First-principles data

crystal & symmetry & system & method & E(compound) − E(competing-phase mixture) in PBEsol [meV atom⁻¹] \\
\hline
MgHf4Nb6Sn4C8 & P2/m & compare: mixture & PBEsol against the same mixture relaxed again & 17 \\
ThIr2 & Fd-3m & compare: mixture & PBEsol against the same mixture relaxed again & -36 \\
LiNiN & Pmc21 & compare: mixture & PBEsol against the same mixture & 138 \\
Sr7PtSn8O24 & P4mm & compare: mixture & PBEsol against the same mixture relaxed again & 60 \\
antiferroelectric orthorhombic PbHfO3 & - & compare: mixture & PBEsol against the same mixture relaxed again & 13 \\
V4C3S2 & P-3m1 & compare: mixture & PBEsol against the same mixture relaxed again & 40 \\
Sc16Ge11Te & P-4 & compare: mixture & PBEsol against the same mixture relaxed again & 21 \\
Si4N5 & C2/m & compare: mixture & PBEsol against the same mixture relaxed again & 74 \\